monoclinic Ag2Cr2SnS6(010) surface [C2/m], film 10.7 angstroms in thickness | r2SCAN meta-GGA | magnetic moment: 0.55 μB per atom
rhombohedral InGaAs2 [R-3m], Si_Ga defect, substitution level 1/7 | DFT (PBEsol) | lattice parameter a: 3.882 Å | c: 18.82 Å | mean dopant-site bond length (CN = 6): 2.557 Å | lattice volume change on a per-atom basis: -0.505 %
tetragonal Mg2Cd2Hg4Te3Se5 [I4mm] | PET-OMat-S (machine-learned potential) | Debye temperature ΘD from the average sound velocity: 185.8 K
rhombohedral Hf3CrCo8 [R3m] | r2SCAN meta-GGA | density of electronic states g(E) within roughly 0.4 eV on either side of the Fermi level: 0.877 states/eV per atom | spin polarisation near the Fermi level: -39.48 % | largest local spin magnetic moment μ_spin: 3.357 μ_B
VIrCoGa [F-43m], neutral Ir vacancy, 32-atom cell | mBEEF | density of electronic states g(E) within roughly 0.4 eV on either side of the Fermi level: 0.483 states/eV per atom | spin polarisation near the Fermi level: 61.04 % | net spin magnetic moment per cell: 13.01 μ_B | largest local spin magnetic moment μ_spin: 1.617 μ_B
cubic WCrMn4 [F-43m], neutral W_Mn defect, 24-atom supercell, referenced to the pure elements | TM (remark: doubtful: it includes the strain energy of another functional's geometry) | E_form: 1.25 eV
hexagonal CaHf3N4 [P6_3/mmc] | M11-L | density of electronic states g(E) within roughly 0.4 eV on either side of the Fermi level: 0.260 states/eV per atom
trigonal NbS [P3m1], vanadium incorporated on the Nb sublattice, substitution level 1/18 | HSE06 hybrid DFT | density of electronic states g(E) within roughly 0.4 eV on either side of the Fermi level: 0.488 states/eV per atom
cubic Ru3Sn7 [Im-3m], Ag_Sn defect (7-fold site), substitution level 1/28 | r2SCAN meta-GGA | lattice parameter a: 9.390 Å | mean dopant-site bond length (CN = 7): 2.913 Å | lattice volume change on a per-atom basis: -0.464 %
rhombohedral SmTlSe2 [R-3m] | PBEsol+U | magnetic moment: 1.45 μB per atom
orthorhombic Ag3TaSe2Te2 [Cmm2], Br_Te defect, substitution level 1/8 | r2SCAN+D3(BJ)-ATM | net spin magnetic moment per cell: 1 μ_B | largest local spin magnetic moment μ_spin: 0.483 μ_B
monoclinic Sn4BiAs2 [C2/m] | HSE06 hybrid DFT | theoretical bandgap energy: 0.00 eV
tetragonal Mn4Fe2Pt2PdNi [I4mm] | PET-OMat-S (machine-learned potential) | volume per atom: 13.7 Å3/atom
tetragonal Rh2PtNi [P4/mmm], Cu_Ni defect, substitution level 1/8 | r2SCAN meta-GGA | density of electronic states g(E) within roughly 0.4 eV on either side of the Fermi level: 1.147 states/eV per atom | spin polarisation near the Fermi level: -34.06 % | net spin magnetic moment per cell: 16.54 μ_B | largest local spin magnetic moment μ_spin: 1.056 μ_B
cubic SnTe2 [Pa-3], Sb_Te defect, substitution level 1/16 | PET-OMAD-S (machine-learned potential) | ΔE_sub: -0.04 eV
Nb2Pt2SeS3Te4, nanosheet | DFT-LDA | heat of formation: -0.44 eV per atom
monoclinic In6GaSn2(100) surface [C2/m], film 12.4 angstroms in thickness | DFT (PBEsol) | mean nearest-neighbour distance: 3.110 Å | z_max − z_min of the slab's atomic positions: 10.62 Å | minimum interatomic distance: 3.002 Å
monoclinic ZnIn5Te8 [C2], neutral Zn_i defect, 28-atom supercell, referenced to the pure elements | DFT (PBEsol) (remark: doubtful: a reported test of magnetic order or of stability may not show what is said of it) | E_form: 0.52 eV
Cs2Pb2IBr5 [Cm] | HSE06 hybrid DFT (remark: doubtful: it includes the strain energy of another functional's geometry) | mixing energy relative to CsPbI3 and CsPbBr3 in the Cmcm structure: -1.086 meV/atom
RhMnNi2Se8 [C2/m] | rVV10 (remark: not the ground state) | heat of formation: -0.32 eV per atom
ScSeS [C2/m], (001) surface, 15.1 Å film | r2SCAN+SOC | ionization energy: 5.26 eV
MgZn3Se2Te2 [P3m1], Fe substituting for Zn (next to 1 Se and 3 Te), 1 in 12 | DFT-LDA | net spin magnetic moment per cell: 4.079 μ_B | largest local spin magnetic moment μ_spin: 3.445 μ_B
monoclinic Tl2HfSe3 [P2_1/m], nanosheet, 1-layer | r2SCAN meta-GGA | average electron effective mass: 0.55 m_e
trigonal GaAl3As4 [P3m1], neutral Ga_As defect (site 7 of 8), supercell size: 64 atoms | MS1 (remark: doubtful) | net spin magnetic moment per cell: 0.174 μ_B | largest local spin magnetic moment μ_spin: 0.032 μ_B